| Compound | Space group | Case | Method | Remark | Result |
|---|---|---|---|---|---|
| gaseous TiCp(OMe)2⁺ | - | singlet, cation of: (cyclopentadienyl)dimethoxotitanium | ωB97X-D3(BJ) | - | zero point energy (ZPE) 4.631 eV |
| (CH3)2NNH2 adsorbed on Ru(0001) precovered with 1.3 dmbd per nm² | - | 1.59 nm² cell, dmbd: 2,3-dimethylbutadiene | optB88-vdW//rev-vdW-DF2 | the same calculation in rev-vdW-DF2 missed its lab check on clean surfaces; the clean surface's cell may differ in width | change in E_ads with respect to the pristine surface (positive = less strongly bound) 0.31 eV |
| amorphous 1:3:2 indium-gallium-zinc oxide | - | Ga atom (bonded to 4 O; 3.64 Å from the defect) at an O vacancy holding one H (charge +1; as H on metal; the missing O was bonded to 3 Ga; nearest metals Ga at 1.7 Å, Ga at 2.0 Å, Ga at 2.2 Å, Ga at 3.5 Å and Ga at 3.5 Å) | HSE06 on r2SCAN geometries | such values missed their lab check; a learned potential made the glass | ⁷¹Ga C_Q 17.1 MHz |
| the reaction Ti(N(CH3)2)2Cp(NH)* → Ti(N(CH3)2)Cp(NH)* + N(CH3)2* on N/Ti-terminated TiN(100) | - | - | rev-vdW-DF2 | this method puts whole depositions too far uphill | reaction energy E_rxn, non-interacting separate adsorbates -0.68 eV |
| wurtzite zinc monoxide | - | N at the O position, charge 0, spin 1/2, about Cs symmetry, nucleus: Zn with 1 N at 1.96 Å and 3 O at 1.97 to 1.99 Å, 1.96 Å from the atom with the most spin | PBEsol on HSE06 geometries | its structure isn't quite that of the measured centre | ⁶⁷Zn quadrupolar coupling constant CQ -7.89 MHz; Voronoi atomic spin population ρ 0.036 electrons |
| copper–gallium neutral-atom pair in isolation | - | lowest potential curve found, separated-atom asymptote set to zero | scalar-relativistic r2SCAN | not checked against measurements | V(r = 0.6 Å) 770.0 eV; V(r = 0.7 Å) 450.9 eV; V(r = 0.8 Å) 267.6 eV; V(r = 0.9 Å) 162.0 eV; V(r = 1 Å) 97.06 eV; V(r = 1.1 Å) 58.24 eV |
| La7Pd3 intermetallic | P63mc, no. 186 | r2SCAN-optimized geometry | HSE06 + Boltzmann transport with a constant relaxation time | the same calculation in r2SCAN missed its lab check on Hall coefficients for a constant mean free path | ordinary RH (B ∥ a, B → 0, 295 K) 7.21 ×10⁻¹⁰ m³/C; normal Hall coefficient at 295 K in a weak magnetic field parallel to c (negative for n-type conduction) -17.9 ×10⁻¹⁰ m³/C; direction-averaged ordinary low-field Hall coefficient RH at 295 K (negative for electrons) -1.16 ×10⁻¹⁰ m³/C |
| gaseous HfF(NH2)⁻ | - | doublet, anion of: amidofluorohafnium | ωB97X-D3(BJ) | - | Hf–F distance 1.970 Å; Hf–N distance 2.076 Å; F–Hf–N angle 142 ° |
| nickel–bromine neutral-atom pair in isolation | - | lowest-energy state found, classical scattering from the repulsive branch, as a function of c.m. collision energy | scalar-relativistic PBE0 | not checked against measurements | σMT(E = 100 eV) 3.63 Å²; σMT(E = 300 eV) 2.32 Å²; σMT(E = 1000 eV) 1.30 Å²; σMT(E = 3000 eV) 0.661 Å² |
| gas-phase dissociative ionization e⁻ + AlMeEt → AlEt + CH3⁺ + 2 e⁻ | - | - | r2SCAN-D4//ωB97X-D3(BJ) | not checked against measurements | reaction threshold energy from thermochemistry at 0 K 12.20 eV |
| the gas-phase dissociation AsOCl⁻ → AsCl⁻ + O | - | - | ωB97M-V//ωB97X-D3(BJ) | not checked against measurements | dissociation energy (T = 0 K) 5.51 eV |
| bare Cu(111) | - | ordered monolayer of the thiol C12H10S (R-SH → RS* + ½ H2, R = biphenyl-4-yl), 4.55 molecules per nm², 2 per cell | rev-vdW-DF2 | not checked against measurements; without the metal adatoms that real thiolates bind | per-molecule reaction energy ΔEr (from the uncoated surface and gaseous reactant, ΔEr < 0 favorable) -1.65 eV; energy change per unit area on reaction of the gas with the uncoated surface (negative if energy is released) -7.5 eV/nm² |
| NF3 adsorbed on bare Ir(111) | - | coverage 0.98 per nm², intact | rev-vdW-DF2 | the same calculation in r2SCAN+rVV10 missed its lab check; at best metastable, as a reacted form is lower in r2SCAN+rVV10 | energy of adsorption, negative when adsorption is favorable -0.30 eV |
| amorphous In-Ga-Zn oxide (In:Ga:Zn = 2:1:2) | - | In atom (neighbours O at 2.09, 2.11, 2.12, 2.19 and 2.24 Å; nearest metal Ga at 3.25 Å; 2.36 Å from the defect) at an O vacancy (charge +2; the missing O was bonded to 2 In, 1 Ga and 1 Zn; nearest metals Zn at 2.0 Å, Ga at 2.4 Å, In at 2.4 Å, In at 2.4 Å and Zn at 3.2 Å) | r2SCAN ΔSCF | not checked against measurements; a learned potential made the glass; includes a lasting rearrangement of the glass; without the cell's charged background, about 0.2 eV higher per unit of positive charge | ΔEB(In 3d) with respect to the pristine-film In average 0.67 eV |
| amorphous In-Ga oxide (In:Ga = 3:1) | - | O atom (bonded to 4 In; 3.58 Å from the defect) at interstitial H (charge +1; as a hydroxyl; nearest metals In at 2.4 Å, Ga at 2.6 Å, In at 2.7 Å, In at 2.9 Å and Ga at 3.2 Å) | HSE06 on r2SCAN geometries | such values missed their lab check; a learned potential made the glass | ¹⁷O C_Q 4.29 MHz |
| gaseous Mo(OH)3 | - | name: trihydroxomolybdenum | PBE0-D3(BJ)//ωB97X-D3(BJ) | not checked against measurements; a ground state's spin is unsure | adiabatic ionization energy 7.50 eV |
| Co(CH2CHCH2)(CO)3 adsorbed on Co/Si-terminated CoSi(100) | - | - | optB88-vdW//rev-vdW-DF2 | the same calculation in rev-vdW-DF2 missed its lab check; some starts fell apart, so it may be short-lived | Ead (negative = bound) -1.94 eV; energy of formation from Co(s), CH4(g), H2O(g) and H2(g) 6.79 eV |
| amorphous 1:3:6 indium-gallium-zinc oxide | - | Zn atom (neighbours O at 1.90, 1.93, 1.99 and 2.17 Å; nearest metal Zn at 3.04 Å; 4.34 Å from the defect) at an O vacancy (charge +1; the missing O was bonded to 2 Ga and 1 Zn; nearest metals Ga at 1.8 Å, Zn at 2.2 Å, Ga at 2.3 Å, Zn at 3.1 Å and Ga at 3.1 Å) | HSE06 on r2SCAN geometries | a learned potential made the glass; it may ionize in a larger cell; this form is never the stable one in HSE06 | s contribution to the local spin moment in the PAW sphere 0.003 electrons; spin-up minus spin-down p occupancy of the atom's PAW sphere 0.002 electrons; local d spin magnetization in the PAW sphere 0.001 electrons |
| oxygen vacancy (V_O) close to the interface between amorphous Al2O3 and amorphous In3GaZn2O8 | - | 1.7 Å into the amorphous In3GaZn2O8 from interface 2, total charge +2, reaction: H in the O vacancy + H on a nearby anion → the vacancy + H2 | HISS | one path at one site in one model; may include a change elsewhere in the stack; the products have a lower arrangement; not checked against measurements | reverse energy barrier 0.11 eV; reaction energy (negative = exothermic) 1.47 eV |
| a-InGaZnO4 (low density, 4.75 g/cc) | - | O atom (bonded to 2 In and 1 Ga at 1.86 to 2.05 Å), quenched sample no. 7, free of defects | r2SCAN with semicore states | such values missed their lab check; a learned potential made the glass | ¹⁷O C_Q 5.58 MHz |
| rearranged form of amorphous Si3N4 with NH2 and NH | - | one impact of a neutral 25 eV Ar atom, incident along the normal, aimed at a point 0.1 Å from the highest Si atom, on a line that passes 0.60 Å from H 0.7 Å above the top and 0.66 Å from N at the top, slab at 0 K, at the moment of the greatest force on the projectile | RPBE on r2SCAN geometries | not checked against measurements; one trajectory, not a mean; a learned potential made the glass | relative potential energy (reference: substrate at rest, projectile far from the surface) 7.90 eV |
| reaction of the OH⁻ anion with Si(OH)2F–OSiH3 (model compound for SiO2) that cleaves the Si–O linkage in water | - | 3 additional explicit water molecules, 1 M etchant, associative mechanism | DLPNO-CCSD(T)/CBS//B3LYP-D4 plus ωB97M-V/SMD solvation | this method missed its lab check | Gibbs free energy barrier at 25 °C (largest rise from the reactants or any preceding minimum) 58.8 kJ/mol; log10(k_Eyring/s⁻¹) per bond at 25 °C with 1 mol/L etchant 2.5 |
| an extra K atom in amorphous InGaZnO4 | - | charge +1, mean over cells' lowest sites | r2SCAN | this method missed its lab check; a learned potential made the glass | shortest interatomic distance from K 2.52 Å |
| amorphous SiO2 surface with an OH density of 4.1 nm⁻² | - | reaction O-H* + acetone → O-(acetone·H)*, A = 1.45 nm², P = 10 Pa | transition-state theory on r2SCAN+rVV10 | this method missed its lab check on sticking probabilities; one patch of a glass that a learned potential made; the slab has a lower form | Arrhenius activation energy for reaction from the adsorbed state (250 °C) 1.25 eV; log10 of the prefactor of the reaction from the adsorbed state in s⁻¹ at 250 °C 11.7; log10 k_fwd (k_fwd in s⁻¹, adsorbed reactant) at 250 °C -0.3; log10(k_−1/s⁻¹) for the reverse step at 250 °C 6.6; log₁₀ of the forward reaction rate per surface site (s⁻¹) at 250 °C, back reaction ignored -3.1 |